{"compound": "Sr2Pd4ZnGe3", "space_group": "P-4m2", "method": "LAK", "electronic DOS in a window of about ±0.2 eV centered on the Fermi energy [states/eV per atom]": 0.484}